First-principles data

Compound & Space group & System & Method & Result \\
\hline
LuAlO$_{3}$ & R3c & at the lattice parameters of InAlO$_{3}$ & r2SCAN & mean electron effective mass 0.39 electron masses \\
InAlSb$_{2}$ & P$\bar{4}$m2 & P = 4 GPa & PBEsol & lowest optical phonon at the zone centre (negative if imaginary) 31.58 cm⁻¹ \\